Calculated properties

(110) orthorhombic CaMg2Ir surface [Cmcm, #63], film 11.7 angstroms in thickness
functional: PBEsol
work function: 3.59 eV

Ba2Pt2Ga2SnPbGe2 [C2]
functional: TM
remark: doubtful: it includes the strain energy of another functional's geometry
energy of mixing from BaPtGaSnGe and BaPtGaPbGe in the Aem2 structure: 1.984 meV/atom

Nb6IrSn [Pm-3]
functional: vdW-DF3-opt2
density of states within about 0.4 eV of the Fermi level: 1.074 states/eV per atom

(11-20) trigonal TiMo2SiC4 surface [P3m1, #156], film 5.0 angstroms in thickness
functional: r2SCAN
remark: doubtful: the gap is so narrow that the bands may be crossed or inverted
theoretical band gap: 0.07 eV